monoclinic Ge4Pd2Sc3 (#12) by r2SCAN => average volume per atom 17.9 Å³/atom
MnFe3Nb8O24 (P1) by r2SCAN+U => average volume per atom 11.6 Å³/atom